DFT results

tetragonal Nb₄Ta₃ [I4/mmm, No. 139], (110) surface plane, 4.6 Å film by r2SCAN+SOC (remark: doubtful: it includes the strain energy of another functional's geometry) => surface energy 2.37 J/m²
tetragonal CaCuGa₂Pd [I4̄m2, No. 119], (100) surface plane, 8.5 Å film by HISS (remark: doubtful: it includes the strain energy of another functional's geometry) => surface energy 1.00 J/m²
Fe2Pd8Al [C2/m], (100) surface, 19.8 Å film by HSE06 (remark: doubtful: it includes the strain energy of another functional's geometry) => surface energy 1.57 J/m²
trigonal Au₂GaScZn₂ [P3̄m1, No. 164], (112̄0) surface plane, 6.7 Å film by HSE06 (remark: doubtful: it includes the strain energy of another functional's geometry) => surface energy 0.98 J/m²
monoclinic GeNiV [P2₁/m, No. 11], (010) surface plane, 10.1 Å film by LDA (remark: doubtful: it includes the strain energy of another functional's geometry) => surface energy 2.44 J/m²
V3Cr4 [R3m], (11-20) surface, 6.1 Å film by r2SCAN+rVV10 (remark: doubtful: it includes the strain energy of another functional's geometry) => surface energy 3.63 J/m²
monoclinic C₃Cr₂Hf₂ [C2/m, No. 12], (001) surface plane, 9.7 Å film by PET-OMat-S (machine-learned potential) => surface energy 2.11 J/m²
orthorhombic LaZn₄ [Cmcm, No. 63], (100) surface plane, 9.4 Å film by HSE06 (remark: doubtful: it includes the strain energy of another functional's geometry) => surface energy 1.05 J/m²
rhombohedral AsISr₂ [R3̄m, No. 166], (112̄0) surface plane, 4.6 Å film by PET-OMAD-S (machine-learned potential) => surface energy 0.54 J/m²
tetragonal Cu₅Pd₂Rh [I4/mmm, No. 139], (100) surface plane, 7.6 Å film by PET-MAD-S 1.6 (machine-learned potential) => surface energy 1.80 J/m²
La3RhAl3Ge2 [P-62m], (10-10) surface, 6.2 Å film by r2SCAN+D3(BJ)-ATM+SOC (remark: doubtful: it includes the strain energy of another functional's geometry) => surface energy 1.18 J/m²
NaSnF2Br [P21/m], (010) surface, 4.0 Å film by PBEsol => surface energy 0.15 J/m²